DFT results

| Crystal | Space group | Method | ε_1 at 633 nm | Imaginary permittivity ε″ at 633 nm |
|---|---|---|---|---|
| Pd4Cu5Ge | P-1 | r2SCAN | -9.9 | 19 |
| BaLaZn4 | P6/mmm | r2SCAN | -7.0 | 17 |
| Ti2PdAl | P4/mmm | r2SCAN | -2.0 | 16 |
| Sr3Ir4In4 | I-43m | r2SCAN | -2.7 | 16 |
| Mg2TiFeRh4 | P4/mmm | r2SCAN | 5.3 | 25 |
| Mg2Ir3Sn | P-3m1 | r2SCAN | -0.17 | 18 |
| TiTa2Nb2 | C2/m | r2SCAN | -5.1 | 12 |
| Au2PdSn | F-43m | r2SCAN | -1.1 | 14 |
| Ca3Cu2In3 | C2/m | r2SCAN | -7.4 | 12 |
| Y2Pd3Au3 | R32 | r2SCAN | 4.5 | 20 |
| Ti2MnFe | P4/mmm | r2SCAN | 9.9 | 23 |
| Sc3ZrAg2 | P4/mmm | r2SCAN | -5.5 | 12 |
| Co2Si-type Ni2Ge | - | r2SCAN | -1.4 | 17 |
| BaHf4Se8 | R-3m | r²SCAN+rVV10 | 8.0 | 0.35 |
| Nb4MoGe3 | I4/mcm | r2SCAN | 1.4 | 27 |
| YZr2In | P4/mmm | r2SCAN | -9.4 | 24 |
| AgIn6Ga2 | C2/m | r2SCAN | -36 | 21 |
| Y3Sc | Imm2 | r2SCAN | -0.03 | 20 |
| Ba2PtIn3 | Cm | r2SCAN | -1.2 | 16 |
| Ca5Zn4In | P4/mmm | r2SCAN | -2.9 | 10 |
| Hf4NbSn3 | I4/mcm | r2SCAN | 5.5 | 15 |
| PdPt7Si2 | I4/mmm | r2SCAN | -8.0 | 18 |
| Hf2AsP | R3m | r2SCAN | 7.7 | 20 |
| LaMg5Ga2 | Immm | r2SCAN | -6.2 | 25 |